Simulation summary

According to DFT (r2SCAN), a neutral La vacancy defect (VLa) in La3Ag4Sn4 (Immm) has a ΔM_tot per vacancy of 0.00 μB. At the DFT (r2SCAN) level, a neutral O vacancy defect (VO) in lithium niobate-type MgTiO3 shows a ΔM_tot per vacancy of 0.00 μB.